First-principles data

optB88-vdW//r2SCAN+rVV10 predicts that the reaction [C2H6N]* + Ru(dmbd)(CO)3 → [C2H6N]Ru(dmbd)(CO)2* + CO (Ru(dmbd)(CO)3 = tricarbonyl(2,3-dimethylbutadiene)ruthenium) at a full inhibitor layer of bis(dimethylamino)dimethylsilane (bound by SiMe2(NMe2)2 → SiC4H12N* + C2H6N*; 1.1 per nm²), less one molecule per cell, on bare TiN(100) (1.78 nm² cell) (remark: not checked against measurements; a lower path may exist; from a constrained structure, not a true saddle) has a ΔE‡ relative to the separated reactants of 1.37 eV and an activation barrier relative to the adsorbed state of 2.87 eV.
ωB97M-V//PBE0-D3(BJ) gives the gas-phase reaction AsH2Cl → AsH + HCl (remark: not checked against measurements) a reaction enthalpy ΔHr at T = 298 K of 165.4 kJ mol⁻¹, a G(products) − G(reactants) at 298 K and 1 bar of 128 kJ mol⁻¹, a G(products) − G(reactants) at 500 K and 1 bar of 102 kJ mol⁻¹ and a G(products) − G(reactants) at 700 K and 1 bar of 76 kJ mol⁻¹.
rev-vdW-DF2 on r2SCAN+rVV10 geometries predicts that the reaction Si-N + H2O → Si-OH + H-N of one molecule with one Si-N bond in a-SiCN:H (39 at.% H, Si36N22C28H54) (lowest identified by screening such bonds) (remark: barely checked against measurements; the glass is a bond-switching model; probably about 0.2 eV too low, to judge by coupled cluster on molecules) has an ETS (vs. free gas + empty glass) of 0.42 eV.
r2SCAN+rVV10 predicts that the band of the rock of CH3 bonded to Si (the highest in wavenumber of 3 such; 3 modes per cell) at the reacting site after the step SiMe3(NMe2) → SiMe3* + NMe2* on (-111)-oriented monoclinic HfO2 with a bare surface (lateral cell size 1.3 nm²) (remark: such values missed their lab check in r2SCAN+rVV10; the product may have lower forms) has an ω_harm (intensity-weighted mean) of 845 cm⁻¹ and a harmonic frequency of the deuterated isotopologue (D replacing H) of 733 cm⁻¹.
PBE0-D3(BJ) predicts that the gas-phase reaction Ir(MeCp)(chd) + H2 → IrH(chd) + MeCpH (chd: 1,3-cyclohexadiene) has a transition-state imaginary wavenumber (magnitude) of 575 cm⁻¹, a d(H-H) of the breaking bond in the transition state of 1.835 Å, a length of the Ir-C bond being cleaved at the first-order saddle point of 2.420 Å, a length of the incipient C-H bond at the first-order saddle point of 1.711 Å and a length of the incipient Ir-H bond at the first-order saddle point of 1.607 Å.
PBE0-D3(BJ)//ωB97X-D3(BJ) predicts that the process GeH2Br2(g) + e⁻ → GeHBr2(g) + H⁺(g) + 2e⁻ (remark: not checked against measurements) has a thermodynamic threshold energy at 0 K of 16.82 eV.
r2SCAN meta-GGA gives S substituting for Al at the Σ3 (111)[1-10] symmetric tilt grain boundary in CsCl-type NiAl (3.52 solute atoms per nm²) a minimum S-Ni distance of 2.22 Å, a minimum S-Al distance of 2.71 Å, a Bader charge on the sulfur solute of -0.82 e and a solute-induced expansion normal to the boundary (relative to the clean boundary) of 0.06 Å.
HSE06+rVV10 on r2SCAN+rVV10 geometries gives W (single atom) / free-standing 1L h-BN with tetravacancy (1 N + 3 adjacent atoms missing) (remark: not checked against measurements; leaving the opening costs more) a cross-layer diffusion barrier starting at the landing site of 0.07 eV.